Simulation summary

| crystal | system | theory | remark | shortest N-Ti bond length between adsorbate and surface [Å] |
|---|---|---|---|---|
| Hf(NEtMe)4 adsorbed on TiN(111), with a full layer of O in the places of the next N | coverage 0.68 per nm², intact | rev-vdW-DF2 | an idealized termination; a bond of the surface opens | 2.06 |